Simulation summary

| crystal | case | theory | remark | result |
|---|---|---|---|---|
| the reaction CH2CHCH2* → CH2CHCH* + H* on Al/Rh-terminated RhAl(110) precovered with 5.9 AlCl per nm² | 1.01 nm² cell | optB88-vdW//rev-vdW-DF2 | the same calculation in rev-vdW-DF2 missed its lab check on clean surfaces' barriers; an adsorbed state may be short-lived; a lower path, on which other bonds change too, may exist; only an estimate, as no saddle converged | activation barrier from the adsorbed reactant 1.64 eV; reverse activation barrier from the separately adsorbed products 0.47 eV |
| the reaction (CH3)3CNH2* → CH3C(CH2)(CH3)NH2* + H* on Mo(110) precovered with 8.0 Cl per nm² | 1.12 nm² cell | optB88-vdW//rev-vdW-DF2 | the same calculation in rev-vdW-DF2 missed its lab check on clean surfaces' barriers; the layer rearranges into a higher form than its reference, and a lower one may exist; the barrier may be too high, as the path starts above the reactants' lowest state | activation barrier from the adsorbed reactant 1.50 eV |
| the reaction SiH2I2* → SiHI2* + H* on Si-terminated CoSi2(111) precovered with 3.4 (EtCp) per nm² | 1.49 nm² cell | optB88-vdW//rev-vdW-DF2 | the same calculation in rev-vdW-DF2 missed its lab check on clean surfaces' barriers; the layer has a lower arrangement that the search missed; the barrier may be too low, as DFT didn't follow the whole path | activation barrier from the adsorbed reactant 1.68 eV; energy of the transition state relative to the gas-phase reactant 1.03 eV |
| bond scission in SiH$_{2}$N(CH$_{3}$)$_{2}$* yielding SiHN(CH$_{3}$)$_{2}$* + H* on Si-terminated HfSi(210) (axes chosen so that b < c < a) | - | r²SCAN+rVV10//rev-vdW-DF2 | the same calculation in rev-vdW-DF2 missed its lab check | activation barrier from the adsorbed reactant 0.35 eV |
| reaction H$_{2}$O* → OH* + H* on Ru(10-15) precovered with 1.2 DMPD per nm² | 1.69 nm² cell, dmpd: 2,4-dimethylpentadienyl | rev-vdW-DF2 | this method missed its lab check on clean surfaces' barriers | activation barrier from the adsorbed reactant 0.58 eV; reverse activation barrier from the separately adsorbed products 1.34 eV |
| surface reaction Pt(CH$_{3}$)$_{2}$(CO)_ads → Pt(CH$_{3}$)(CO)_ads + CH$_{3}$_ads over Pt(111) | - | RPBE//rev-vdW-DF2 | - | activation barrier from the adsorbed reactant 0.67 eV |
| reaction Hf(N(CH3)2)(NH3)(Cp)* → Hf(HN(CH3)2)(NH2)(Cp)* on Hf/N-terminated HfN(100) | - | rev-vdW-DF2 | this method missed its lab check; only an estimate, as no saddle converged | activation barrier from the adsorbed reactant 1.31 eV |
| surface reaction Ir(CH$_{2}$CHCH$_{2}$)* → Ir(CH$_{2}$CHCH)* + H* over IrSi(011), Si-terminated, axes b < a < c, with a preadsorbed Si density of 15.3 per nm² | slab cell with a surface area of 1.57 nm² | r²SCAN+rVV10//rev-vdW-DF2 | the same calculation in rev-vdW-DF2 missed its lab check on clean surfaces' barriers; the surface itself rearranges; an adsorbed state may be short-lived; the layer is metastable | activation barrier from the adsorbed reactant 2.50 eV |
| reaction Cu(CF2C(O)CHC(CF3)O)(cod)* → Cu(CF2C(O)CHC(CF3)O)* + cod* on Al/Cu-terminated η2-CuAl(001) (axes b < c < a) | cod: 1,5-cyclooctadiene | RPBE//rev-vdW-DF2 | only an estimate, as no saddle converged | activation barrier from the adsorbed reactant 0.92 eV |
| dissociation of adsorbed CH$_{3}$ into adsorbed CH$_{2}$ and H on the Al/Ru-terminated RuAl(110) surface | - | rev-vdW-DF2 | this method missed its lab check | activation barrier from the adsorbed reactant 0.30 eV |
| SiH$_{3}$CH$_{3}$* → CH$_{3}$* + SiH$_{3}$* on tetragonal MoSi$_{2}$(112) (Si-terminated) with 4.0 N(CH$_{3}$)$_{2}$/nm² preadsorbed | slab cell with a surface area of 1.24 nm² | RPBE//rev-vdW-DF2 | the barrier may be too low, as DFT didn't follow the whole path; the reactant is unbound in this method, so this means little | activation barrier from the adsorbed reactant 2.24 eV |
| conversion of the ring species cyclo[CCHCH(O)CHCH]* to cyclo[CCCHCH(O)CH]* with release of H* onto Rh(100) | - | r²SCAN+rVV10//rev-vdW-DF2 | the same calculation in rev-vdW-DF2 missed its lab check | activation barrier from the adsorbed reactant 0.59 eV |
| reaction Al(C2H5)3* → Al(C2H5)2* + C2H5* on Al-terminated γ-TiAl(110) precovered with 6.6 I per nm² | slab cell with a surface area of 1.37 nm² | optB88-vdW//rev-vdW-DF2 | the same calculation in rev-vdW-DF2 missed its lab check on clean surfaces' barriers; the surface itself rearranges; may include a further rebuilding of the surface; only an estimate, as no saddle converged | activation barrier from the adsorbed reactant 1.48 eV; energy of the transition state relative to the gas-phase reactant 0.55 eV |
| decomposition of SiH$_{4}$* to SiH$_{3}$* + H* over Co/Si-terminated CoSi(100) in the presence of coadsorbed CO (3.4 nm⁻²) | slab cell with a surface area of 1.17 nm² | r²SCAN+rVV10//rev-vdW-DF2 | the same calculation in rev-vdW-DF2 missed its lab check on clean surfaces' barriers; it may split as it lands; the slab's lower magnetic state isn't used | activation barrier from the adsorbed reactant 0.26 eV |
| reaction SiClOCH(CH$_{3}$)$_{2}$* → CH$_{3}$CH(CH$_{3}$)O* + SiCl* on Si/Ti-terminated C54-TiSi$_{2}$(131) (axes a < b < c) | - | rev-vdW-DF2 | this method missed its lab check | activation barrier from the adsorbed reactant 0.42 eV |
| the reaction MoH2Cp2* → MoHCp2* + H* on Mo/N-terminated β-Mo2N(001) | - | r²SCAN+rVV10//rev-vdW-DF2 | the same calculation in rev-vdW-DF2 missed its lab check; an adsorbate's ring lies on the surface, and has nearly left its metal; it probably has a faster way to split | activation barrier from the adsorbed reactant 0.45 eV |